DFT results

- Hf4TiN5 (hafnium titanium nitride) in #139, neutral missing N atom (v(N)) (next to 6 Hf), relative to the pure elements, supercell of 50 atoms: GGA-PBEsol (remark: doubtful) formation energy 3.36 eV
- MoSSe3W in #156, neutral W-on-Mo antisite (W(Mo)), relative to the pure elements, supercell of 24 atoms: PET-OMat-S+D3(BJ) (machine-learned potential) formation energy 0.29 eV
- MgCu2-type BaPd2, neutral N interstitial (N(i)), Pd-rich environment, 24 atoms per supercell: PET-OMat-S (machine-learned potential) formation energy 0.64 eV
- Ba-Al compound BaAl2 in #227, neutral C interstitial (C(i)), Al-rich environment, 24 atoms per supercell: r²SCAN (remark: doubtful) formation energy 0.81 eV
- C2PbSi in #160, neutral Pb-on-Si antisite (Pb(Si)), 28-atom supercell, -1% in-plane biaxial strain, (0001)-oriented in the ordered crystal's frame, pure-element reservoirs: PBE+D3(BJ) (remark: doubtful: it includes the strain energy of another functional's geometry) formation energy 2.65 eV
- LiTi3Se6 in P-3m1, neutral Se vacancy (site 1 of 3), 30-atom cell, from the pure elements: r2SCAN+rVV10 (remark: doubtful: it includes the strain energy of another functional's geometry) formation energy 3.15 eV
- Bi3GeSbSe7 in #156, neutral Sb-on-Se antisite (Sb(Se)) (site 5 of 7), relative to the pure elements, supercell of 36 atoms: GGA-PBE (remark: doubtful: it includes the strain energy of another functional's geometry) formation energy 1.64 eV
- Mo2S7SeW2 in #8, neutral Se-on-W antisite (Se(W)) (next to 6 S), relative to the pure elements, supercell of 24 atoms: SevenNet-0+D3(BJ) (machine-learned potential) formation energy 4.24 eV
- BrCsF4 in #71, neutral missing Cs atom (v(Cs)), relative to the pure elements, supercell of 24 atoms: SevenNet-l3i5 (machine-learned potential) formation energy 4.89 eV
- HfZrO4 (hafnium zirconium oxide) in #11, neutral missing Hf atom (v(Hf)), relative to the pure elements, supercell of 24 atoms: r2SCAN+rVV10 (remark: doubtful: it includes the strain energy of another functional's geometry) formation energy 17.27 eV
- β-N4Si3 in #176, neutral missing Si atom (v(Si)), Si-rich environment, 42 atoms per supercell: MACE-MPA-0 (machine-learned potential) formation energy 11.42 eV
- CNNb2 in #25, neutral C-on-N antisite (C(N)), relative to the pure elements, supercell of 32 atoms: GGA-PBEsol formation energy 2.37 eV
- KNbO3 in Amm2, neutral Li interstitial, 30-atom cell, from the pure elements: GGA-PBE formation energy -0.27 eV
- rock-salt NZr in #225, neutral missing Zr atom (v(Zr)), Zr-rich environment, 32 atoms per supercell: rVV10 (remark: doubtful: it includes the strain energy of another functional's geometry) formation energy 2.62 eV
- HfO4Si in #119, neutral Si-on-Hf antisite (Si(Hf)), 24-atom supercell, +1% in-plane biaxial strain, (001)-oriented in the ordered crystal's frame, pure-element reservoirs: LDA (remark: doubtful: it includes the strain energy of another functional's geometry) formation energy 3.35 eV
- In3GaAlN5 (indium gallium aluminum nitride) in #160, neutral missing In atom (v(In)) (site 2 of 3), relative to the pure elements, supercell of 30 atoms: GGA-PBE formation energy 5.61 eV
- In5PAs4 in Cm, neutral H interstitial, 30-atom cell, from the pure elements: LDA (remark: doubtful: it includes the strain energy of another functional's geometry) formation energy 0.75 eV
- GePd6Si2 in #143, neutral missing Si atom (v(Si)) (site 2 of 2), relative to the pure elements, supercell of 27 atoms: GGA-PBEsol formation energy 2.95 eV
- TiPtGe in I-4m2, neutral Ge interstitial, under +0.8% of biaxial strain in the (001) plane (on the ordered crystal's own axes), 24-atom cell, from the pure elements: LDA (remark: doubtful: it includes the strain energy of another functional's geometry) formation energy 1.83 eV
- Mo4SSeTe6 in #156, neutral S-on-Mo antisite (S(Mo)) (site 4 of 4), relative to the pure elements, supercell of 36 atoms: LDA (remark: doubtful: it includes the strain energy of another functional's geometry) formation energy 3.92 eV
- NbSe2Ta2Te4 in #8, neutral Nb-on-Te antisite (Nb(Te)) (site 2 of 4), relative to the pure elements, supercell of 27 atoms: optB88-vdW (remark: doubtful: it includes the strain energy of another functional's geometry) formation energy 2.74 eV
- Ge3N8Si3 in #9, neutral missing N atom (v(N)) (site 4 of 8), relative to the pure elements, supercell of 28 atoms: MACE-MPA-0 (machine-learned potential) formation energy 3.65 eV
- LiGaS2 (lithium gallium sulfide) in #160, neutral missing Ga atom (v(Ga)), relative to the pure elements, supercell of 28 atoms: PBE+D3 (remark: doubtful: it includes the strain energy of another functional's geometry) formation energy 4.57 eV
- La-Bi compound La5Bi3 in #193, neutral B interstitial (B(i)), La-rich environment, 32 atoms per supercell: GGA-PBE formation energy 0.04 eV
- WMoB4 (tungsten molybdenum boride) in #164, neutral missing B atom (v(B)) (site 3 of 4), relative to the pure elements, supercell of 48 atoms: PET-OMAD-S (machine-learned potential) formation energy 2.59 eV
- LaB6 (lanthanum boride) in #221, neutral missing La atom (v(La)), B-rich environment, 28 atoms per supercell: MACE-MPA-0 (machine-learned potential) formation energy 0.72 eV
- Ti-W-Mo-Al compound Ti2WMoAl12 in #139, neutral Al-on-Ti antisite (Al(Ti)), relative to the pure elements, supercell of 32 atoms: GGA-PBEsol formation energy 3.12 eV
- Ge2SiSn in #160, neutral Ge-on-Si antisite (Ge(Si)), relative to the pure elements, supercell of 28 atoms: GGA-PBE formation energy -0.17 eV
- Ag2AlGaTe4 (silver aluminum gallium telluride) in #82, neutral native Al interstitial (Al(i)), relative to the pure elements, supercell of 32 atoms: PET-OMat-S (machine-learned potential) formation energy 1.41 eV
- SnSi3Ge4 in Amm2, neutral Ge vacancy (next to 4 Si), under -2% of biaxial strain in the (001) plane, 32-atom cell, from the pure elements: GGA-PBE formation energy 3.16 eV
- HfPtSe2Te2, neutral missing Pt atom (v(Pt)) in a sheet, relative to the pure elements, supercell of 36 atoms: PET-OMat-S (machine-learned potential) formation energy 2.02 eV
- Al2SeTe in #160, neutral missing Al atom (v(Al)) (next to 1 Al and 3 Te), relative to the pure elements, supercell of 28 atoms: LDA (remark: doubtful: it includes the strain energy of another functional's geometry) formation energy 1.93 eV